rhombohedral CuBaGe2 [R-3m] | r²SCAN | mean Fermi speed 6.617 10⁵ m/s | direction-averaged Drude plasma frequency 4.137 eV | intraband plasma energy for polarisation parallel to the basal plane 4.452 eV | intraband plasma energy for polarisation parallel to the c axis 3.421 eV | ⟨ρλ⟩ (orientational average) 21.39 10⁻¹⁶ Ω m² | ρλ perpendicular to the c-axis 19.21 10⁻¹⁶ Ω m²
tetragonal YLa2Ag [I-4m2] | HSE06 | mean Fermi speed 2.763 10⁵ m/s
InBi [P4/nmm] | HSE06+D3(BJ) (remark: doubtful) | mean Fermi speed 7.756 10⁵ m/s
NbS [P63/mmc], started as wurtzite | r²SCAN | mean Fermi speed 3.732 10⁵ m/s | direction-averaged Drude plasma frequency 5.678 eV | intraband plasma energy for polarisation parallel to the basal plane 4.713 eV | intraband plasma energy for polarisation parallel to the c axis 7.230 eV | ⟨ρλ⟩ (orientational average) 8.007 10⁻¹⁶ Ω m² | ρλ perpendicular to the c-axis 10.45 10⁻¹⁶ Ω m²
L12 Pd3Pt | MS-B86bl (remark: doubtful) | mean Fermi speed 2.613 10⁵ m/s
Ca2PtIn [P4/mmm] | LDA (remark: doubtful) | mean Fermi speed 6.418 10⁵ m/s
tetragonal ordered PdIn0.5Al0.5 [P4/mmm] | TPSS (remark: doubtful) | mean Fermi speed 8.740 10⁵ m/s
LaBr2 [R3m], -1.2% biaxial strain in the (0001) plane | optB88-vdW | mean Fermi speed 1.047 10⁵ m/s | total energy per atom referenced to zero strain 1.643 meV/atom | avg. in-plane stress (+ = tension) -0.621 GPa
orthorhombic ordered Mg0.25Cd0.25Zn0.5 [Cmmm] | HSE06 (remark: doubtful) | mean Fermi speed 11.38 10⁵ m/s
AuCu [Pm-3m] | vdW-DF3-opt2 (remark: doubtful) | mean Fermi speed 10.87 10⁵ m/s
tetragonal Ga2AlGe [P4/mmm] | WC (remark: doubtful) | mean Fermi speed 11.26 10⁵ m/s
cubic BiSnAu [F-43m] | PBEsol | mean Fermi speed 7.636 10⁵ m/s
L12 Pd3Fe | MVS (remark: doubtful) | mean Fermi speed 3.780 10⁵ m/s
cubic SnAg2Ca [Fm-3m] | PBEsol (remark: doubtful) | mean Fermi speed 9.392 10⁵ m/s
tetragonal NiFe2Re [P4/mmm], external pressure of 2.5 GPa | r²SCAN | mean Fermi speed 2.774 10⁵ m/s | spin polarization P close to the Fermi level 39.96 % | maximum site-projected spin moment 2.209 μB
monoclinic MoGeO2 [C2/m], -1% isotropic strain within the (010) plane | PBEsol | mean Fermi speed 6.207 10⁵ m/s | avg. in-plane stress (+ = tension) -2.944 GPa
tetragonal ZnGa2In [P4/mmm], same cell size and shape as InGa2Sn | PBEsol (remark: doubtful) | mean Fermi speed 10.41 10⁵ m/s
tetragonal CuRuZrSc [P4mm] | r²SCAN (remark: doubtful) | mean Fermi speed 4.070 10⁵ m/s
hcp palladium [P63/mmc] | vdW-DF-cx (remark: doubtful) | mean Fermi speed 2.255 10⁵ m/s
tetragonal BiPb2Sr [P4/mmm], +1.6% isotropic strain within the (110) plane | OFR2 | mean Fermi speed 6.273 10⁵ m/s | total energy per atom referenced to zero strain 3.498 meV/atom | avg. in-plane stress (+ = tension) 1.262 GPa
Ru2CuAl [P4/mmm] | rev-vdW-DF2 (remark: doubtful) | mean Fermi speed 3.875 10⁵ m/s
tetragonal Zn2PtCa [P4/mmm] | PBEsol (remark: doubtful) | mean Fermi speed 7.553 10⁵ m/s
cubic Pt3La [Pm-3m], same cell size and shape as LaSn3 | HSE06 (remark: doubtful) | mean Fermi speed 6.621 10⁵ m/s
CdAg3 [P-6m2] | rSCAN (remark: doubtful) | mean Fermi speed 12.09 10⁵ m/s
tetragonal PdZr [P4/nmm] | MS-B86bl (remark: doubtful) | mean Fermi speed 2.872 10⁵ m/s
monoclinic AlZn3 [C2/m], +2% isotropic strain within the (010) plane | r²SCAN (remark: doubtful) | mean Fermi speed 13.67 10⁵ m/s
monoclinic CuMo [P21/m], same cell size and shape as MoAg | PBEsol (remark: doubtful) | mean Fermi speed 4.278 10⁵ m/s
MgTi2Zr [P4mm] | sX-LDA (remark: doubtful) | mean Fermi speed 2.805 10⁵ m/s
tetragonal AlCaBa2 [P4/mmm], same cell size and shape as Sr2CaAl | r²SCAN (remark: doubtful) | mean Fermi speed 3.302 10⁵ m/s
orthorhombic GaNb [Cmcm], -1.5% isotropic strain within the (010) plane | rSCAN | mean Fermi speed 4.697 10⁵ m/s
cubic AlMoTaTi [F-43m] | HSE03 (remark: doubtful) | mean Fermi speed 2.672 10⁵ m/s
hexagonal ZrAl2 (zirconium dialuminide) [P6/mmm] | WC+SOC (remark: doubtful) | mean Fermi speed 6.177 10⁵ m/s